clean Ge(100)-p(2×2) with buckled dimers, surface Ge atom (bonded to 3 Ge, and to N of the adsorbate; 0.6 Å below the adsorbate-free surface's top heavy atom; one of 2 alike) beside intact adsorbed Zr(NMe2)4, surface coverage 0.78 nm⁻² by PBEsol ΔSCF on r2SCAN+rVV10 geometries (remark: its lab check passed, but had no case like this; a 3p hole stands in for the 3d one) -> binding energy E_b of the germanium 3d5/2 level with respect to the vacuum level of the surface without adsorbates (calibrated to one measured line) 34.00 eV, Ge 3d5/2 CLS relative to the substrate component 0.18 eV